Crystal, Space group, Case, Method, Result
C3NH5Cl, -, sheet, SCAN, ionization energy 7.04 eV
La4CoBi2, I4/mmm, -, GGA-PBEsol, DOS near EF (about ±0.2 eV) 0.863 states/eV per atom; Voigt–Reuss–Hill shear modulus 25.93 GPa; Hill-averaged Young's modulus 67.30 GPa; c11 93.36 GPa; c12 33.77 GPa; c13 36.19 GPa
BaPt3Cu2, P6/mmm, +2.4% strain applied along the [0001] axis, mBEEF, DOS near EF (about ±0.2 eV) 0.420 states/eV per atom
RbInI4O12, C2, "biaxial ε∥ = +0.5%, (001) plane", HSE, calculated Eg 4.54 eV
Sr2TaNO3, Immm, "biaxial ε∥ = +3%, (001) plane", RS-DDH, "calculated direct gap Eg,dir 1.863 eV"
KRhSe2, R-3m, -, HSE, "calculated direct gap Eg,dir 1.981 eV"
Pd9NiCu2, P4/mmm, -, PET-OMat-S (machine-learned potential), volume per atom 14.4 Å³/atom
Cd4Zn2S3Te3, Cm, +1% biaxial strain in the (001) plane, PET-OMat-S (machine-learned potential), "strain energy 1.527 meV atom⁻¹; average in-plane normal stress (+ tensile, − compressive) 0.828 GPa"